First-principles data

- Al(111) (clean surface), ordered monolayer of the alcohol C12H26O (R-OH → RO* + ½ H2, R = dodecyl): rev-vdW-DF2 (remark: this kind of calculation missed its lab check) surface coverage that minimizes the energy per molecule (out of 3.63, 4.15 and 4.84) 4.15 molecules/nm²
- bare rutile SnO2(110), ordered monolayer of the carboxylic acid C7HF5O2 (R-COOH → RCOO* + H*, R = pentafluorophenyl, H* on a surface anion): BEEF-vdW on rev-vdW-DF2 geometries (remark: this kind of calculation missed its lab check; sensitive to the slab's thickness) surface coverage that minimizes the energy per molecule (out of 1.86, 2.33 and 3.11) 1.86 molecules/nm²
- bare rutile GeO2(110), ordered monolayer of the carboxylic acid C11H5F17O2 (R-COOH → RCOO* + H*, R = 1H,1H,2H,2H-perfluorodecyl, H* on a surface anion): optB88-vdW on rev-vdW-DF2 geometries (remark: this kind of calculation missed its lab check; sensitive to the slab's thickness) surface coverage that minimizes the energy per molecule (out of 2.24, 2.8 and 3.74) 2.80 molecules/nm²
- Ru(10-10) (clean surface), ordered monolayer of the amine C4H11N (R-NH2 → RNH2*, R = butyl): optB88-vdW on rev-vdW-DF2 geometries (remark: this kind of calculation missed its lab check) packing density with the lower energy per molecule (3.49 vs. 4.36) 3.49 molecules/nm²
- uncoated beta-Ga2O3(010), ordered monolayer of the carboxylic acid C11H5F17O2 (R-COOH → RCOO* + H*, R = 1H,1H,2H,2H-perfluorodecyl, H* on a surface anion): BEEF-vdW on rev-vdW-DF2 geometries (remark: this kind of calculation missed its lab check) packing density with the lower energy per molecule (1.46 vs. 2.91) 1.46 molecules/nm²
- bare NiAl(110), ordered monolayer of the alcohol C12H26O (R-OH → RO* + ½ H2, R = dodecyl): rev-vdW-DF2 (remark: this kind of calculation missed its lab check) packing density with the lower energy per molecule (3.46 vs. 4.33) 4.33 molecules/nm²
- bare tetragonal SrTiO3(001), TiO2-ended, ordered monolayer of the thiol C10H5F17S (R-SH → RS* + H*, R = 1H,1H,2H,2H-perfluorodecyl, H* on a surface anion): optB88-vdW on rev-vdW-DF2 geometries (remark: this kind of calculation missed its lab check) surface coverage that minimizes the energy per molecule (out of 1.65, 2.2 and 3.3) 1.65 molecules/nm²
- bare rutile TiO2(110), ordered monolayer of the thiol C6HF5S (R-SH → RS* + H*, R = pentafluorophenyl, H* on a surface anion): optB88-vdW on rev-vdW-DF2 geometries (remark: this kind of calculation missed its lab check; sensitive to the slab's thickness; at one density or more, not every molecule is bonded to the surface; at one density or more, protons moved, so the layer isn't quite the equation's product) surface coverage that minimizes the energy per molecule (out of 2.09, 2.61 and 3.49) 2.09 molecules/nm²
- Ni(111) (clean surface), ordered monolayer of the thiol C8H18S (R-SH → RS* + ½ H2, R = octyl): optB88-vdW on rev-vdW-DF2 geometries (remark: this kind of calculation missed its lab check) surface coverage that minimizes the energy per molecule (out of 3.85, 4.81 and 5.5) 5.50 molecules/nm²
- clean (-111) surface of monoclinic ZrO2, ordered monolayer of the phosphonic acid C11H25O4P (R-PO(OH)2 → RPO3H* + H*, R = 11-hydroxyundecyl, H* on a surface anion): BEEF-vdW on rev-vdW-DF2 geometries (remark: this kind of calculation missed its lab check; at one density or more, a proton has passed between the heads, so the equation gives their average form; at one density or more, protons moved, so the layer isn't quite the equation's product) packing density with the lower energy per molecule (2.25 vs. 4.51) 2.25 molecules/nm²
- bare RuO2(110) surface, ordered monolayer of the phosphonic acid C4H11O3P (R-PO(OH)2 → RPO3H* + H*, R = butyl, H* on a surface anion): rev-vdW-DF2 (remark: this kind of calculation missed its lab check; r2SCAN+rVV10's magnetism here may be an artefact; at one density or more, not every molecule is bonded to the surface; at one density or more, a proton has passed between the heads, so the equation gives their average form; at one density or more, without spin, though the layer may be magnetic) surface coverage that minimizes the energy per molecule (out of 2.55, 3.4 and 5.1) 2.55 molecules/nm²
- Cu(100) (clean surface), ordered monolayer of the amine C10H6F17N (R-NH2 → RNH2*, R = 1H,1H,2H,2H-perfluorodecyl): r2SCAN+rVV10 on rev-vdW-DF2 geometries (remark: this kind of calculation missed its lab check) surface coverage that minimizes the energy per molecule (out of 2.25, 2.63 and 3.16) 2.25 molecules/nm²
- hydroxylated α-Al2O3(1-102), with 4.1 terminal OH and 4.1 bridging OH per nm², ordered monolayer of the aminosilane C14H16F17NSi (O-H* + R-SiMe2(NMe2) → O-SiMe2R* + HNMe2, R = 1H,1H,2H,2H-perfluorodecyl): optB88-vdW on rev-vdW-DF2 geometries (remark: this kind of calculation missed its lab check) packing density with the lower energy per molecule (2.05 vs. 2.74) 2.05 molecules/nm²
- Nb(110) (clean surface), ordered monolayer of the thiol C10H5F17S (R-SH → RS* + ½ H2, R = 1H,1H,2H,2H-perfluorodecyl): optB88-vdW on rev-vdW-DF2 geometries (remark: this kind of calculation missed its lab check) surface coverage that minimizes the energy per molecule (out of 2.61, 3.26 and 3.72) 3.26 molecules/nm²
- 4H-SiC(0001), with one OH on each top Si atom, ordered monolayer of the silanetriol C11H26O3Si (O-H* + R-Si(OH)3 → O-Si(OH)2R* + H2O, R = undecyl): rev-vdW-DF2 (remark: this kind of calculation missed its lab check; on the hexagonally stacked one of this polytype's two terraces; the silanes aren't cross-linked) surface coverage that minimizes the energy per molecule (out of 3.49, 4.07 and 4.88) 3.49 molecules/nm²
- Ir(111) (clean surface), ordered monolayer of the phosphonic acid C18H39O3P (R-PO(OH)2 → RPO3H* + ½ H2, R = octadecyl): BEEF-vdW on rev-vdW-DF2 geometries (remark: this kind of calculation missed its lab check; at one density or more, a proton has passed between the heads, so the equation gives their average form) surface coverage that minimizes the energy per molecule (out of 3.93, 4.49 and 5.24) 3.93 molecules/nm²
- bare CoSi2(111), ending in a Si-Co-Si trilayer, ordered monolayer of the carboxylic acid C7H6O2 (R-COOH → RCOO* + ½ H2, R = phenyl): optB88-vdW on rev-vdW-DF2 geometries (remark: this kind of calculation missed its lab check) packing density with the lower energy per molecule (3.28 vs. 4.1) 4.10 molecules/nm²
- bare MgO(100), ordered monolayer of C6H6O (R-OH → RO* + H*, R = phenyl, H* on a surface anion): BEEF-vdW on rev-vdW-DF2 geometries (remark: this kind of calculation missed its lab check; at one density or more, protons moved, so the layer isn't quite the equation's product) surface coverage that minimizes the energy per molecule (out of 3.25, 3.79 and 4.55) 3.25 molecules/nm²
- bare β-Mo2N(001), ordered monolayer of the carboxylic acid C9H18O2 (R-COOH → RCOO* + ½ H2, R = octyl): rev-vdW-DF2 (remark: this kind of calculation missed its lab check; r2SCAN+rVV10's magnetism here may be an artefact) packing density with the lower energy per molecule (3.69 vs. 5.54) 5.54 molecules/nm²
- Au(111) (clean surface), ordered monolayer of the alcohol C18H38O (R-OH → RO* + ½ H2, R = octadecyl): BEEF-vdW on rev-vdW-DF2 geometries (remark: this kind of calculation missed its lab check; without the herringbone reconstruction) surface coverage that minimizes the energy per molecule (out of 3.92, 4.58 and 5.49) 4.58 molecules/nm²
- bare AlN(10-10), ordered monolayer of the phosphonic acid C11H23O3P (R-PO(OH)2 → RPO3H* + H*, R = undec-10-enyl, H* on a surface anion): r2SCAN+rVV10 on rev-vdW-DF2 geometries (remark: this kind of calculation missed its lab check; at one density or more, protons moved, so the layer isn't quite the equation's product; at one density or more, the molecules pull a cation off the surface, and may etch it) surface coverage that minimizes the energy per molecule (out of 2.59, 3.24 and 4.32) 3.24 molecules/nm²
- bare Mo(110), ordered monolayer of the carboxylic acid C7H5F9O2 (R-COOH → RCOO* + ½ H2, R = 1H,1H,2H,2H-perfluorohexyl): optB88-vdW on rev-vdW-DF2 geometries (remark: this kind of calculation missed its lab check; at one density or more, a carboxylate has bent over, and binds through its carbon too) surface coverage that minimizes the energy per molecule (out of 2.38, 2.86 and 3.58) 2.38 molecules/nm²
- bare GaN(10-10) surface, ordered monolayer of the alcohol C8H18O (R-OH → RO* + H*, R = octyl, H* on a surface anion): BEEF-vdW on rev-vdW-DF2 geometries (remark: this kind of calculation missed its lab check) surface coverage that minimizes the energy per molecule (out of 2.43, 3.04 and 4.06) 3.04 molecules/nm²
- Pt(111) (clean surface), ordered monolayer of the carboxylic acid C12H24O2 (R-COOH → RCOO* + ½ H2, R = undecyl): r2SCAN+rVV10 on rev-vdW-DF2 geometries (remark: this kind of calculation missed its lab check) surface coverage that minimizes the energy per molecule (out of 3.75, 4.28 and 5) 5.00 molecules/nm²
- Ag(111) (clean surface), ordered monolayer of the phosphonic acid C18H39O3P (R-PO(OH)2 → RPO3* + H2, R = octadecyl): BEEF-vdW on rev-vdW-DF2 geometries (remark: this kind of calculation missed its lab check) surface coverage that minimizes the energy per molecule (out of 3.47, 3.97 and 4.63) 3.47 molecules/nm²
- bare Re(0001), ordered monolayer of the carboxylic acid C9H18O2 (R-COOH → RCOO* + ½ H2, R = octyl): BEEF-vdW on rev-vdW-DF2 geometries (remark: this kind of calculation missed its lab check) surface coverage that minimizes the energy per molecule (out of 3.81, 4.36 and 5.08) 4.36 molecules/nm²
- (0001) plane of low quartz (α-SiO2) with a silanol number of 9.7 OH/nm² (all geminal), ordered monolayer of the aminosilane C15H36N2Si (O-H* + R-SiMe2(NMe2) → O-SiMe2R* + HNMe2, R = 11-aminoundecyl): optB88-vdW on rev-vdW-DF2 geometries (remark: this kind of calculation missed its lab check) surface coverage that minimizes the energy per molecule (out of 1.95, 2.44 and 3.25) 1.95 molecules/nm²
- bare TiC(100) surface, ordered monolayer of the phosphonic acid C4H11O3P (R-PO(OH)2 → RPO3H* + ½ H2, R = butyl): BEEF-vdW on rev-vdW-DF2 geometries (remark: this kind of calculation missed its lab check) surface coverage that minimizes the energy per molecule (out of 3.06, 3.57 and 4.29) 3.06 molecules/nm²
- Si(111), with one OH on each top Si atom, ordered monolayer of the silanetriol C12H28O3Si (O-H* + R-Si(OH)3 → O-Si(OH)2R* + H2O, R = dodecyl): r2SCAN+rVV10 on rev-vdW-DF2 geometries (remark: this kind of calculation missed its lab check; the silanes aren't cross-linked) packing density with the lower energy per molecule (3.13 vs. 3.91) 3.13 molecules/nm²
- bare Ta(110), ordered monolayer of the amine C18H39N (R-NH2 → RNH2*, R = octadecyl): rev-vdW-DF2 (remark: this kind of calculation missed its lab check) surface coverage that minimizes the energy per molecule (out of 3.72, 4.35 and 5.21) 3.72 molecules/nm²
- bare W(110), ordered monolayer of the phosphonic acid C7H9O3P (R-PO(OH)2 → RPO3H* + ½ H2, R = benzyl): BEEF-vdW on rev-vdW-DF2 geometries (remark: this kind of calculation missed its lab check) surface coverage that minimizes the energy per molecule (out of 3.54, 4.04 and 4.72) 3.54 molecules/nm²
- adsorbate-free wurtzite-structure ZnO(10-10), ordered monolayer of the alcohol C18H38O (R-OH → RO* + H*, R = octadecyl, H* on a surface anion): rev-vdW-DF2 (remark: this kind of calculation missed its lab check; at one density or more, protons moved, so the layer isn't quite the equation's product) surface coverage that minimizes the energy per molecule (out of 2.98, 3.98 and 4.47) 4.47 molecules/nm²